According to HSE, PdAuF5 in C2/c has a sizes of the largest moments within atomic spheres (Pd) of 0.60 μB and a sizes of the largest moments within atomic spheres (Au) of 0.52 μB.
According to r2SCAN+U, AgPu2F8 in No. 2 has a nearest neighbours (Pu–F) of 2.25 Å and a nearest neighbours (Ag–F) of 2.39 Å.